Calculated properties

PET-OMat-S (machine-learned potential) run on MnFeCo2Pt2Ni2 in P4/mmm, +1.2% biaxial strain in the (001) plane finished: volume = 12.6 Å³ per atom
LAK run on BaPbZr2O6 in Pmm2, +1% biaxial strain in the (001) plane finished: volume = 15.4 Å³ per atom
DFT (PBE) run on monoclinic CaZn2CdO4 in Pm finished: volume = 14.3 Å³ per atom
DFT (PBEsol) run on MnCdTe2 in R3m, spins ferromagnetic finished: volume = 32.3 Å³ per atom